DFT results

formula, case, method, remark, result
interstitial H atom in the vicinity of the a-HfO2/a-InGaZn4O7 interface, "host a-HfO2, depth from interface 1: 2.7 Å, bonded neighbors: 1 O at q = +1, 1 Ga and 1 Zn at q = -1", TASK, one site in one model; one charge is only metastable; its depth differs with its charge; the same calculation in HSE06 missed its lab check, thermodynamic transition level ε(+1/-1) relative to the valence band maximum of amorphous InGaZn4O7 2.71 eV
O vacancy decorated with 2 H atoms near the amorphous Al2O3/amorphous InGaZn4O7 interface, 0.7 Å from interface 1 on the amorphous Al2O3 side, HISS, one site in one model; one charge is only metastable; the passivant doesn't stay bonded at the defect; includes a wider rearrangement of the stack; the same calculation in HSE06 missed its lab check, thermodynamic transition level ε(+4/+3) relative to the valence band maximum of amorphous InGaZn4O7 4.99 eV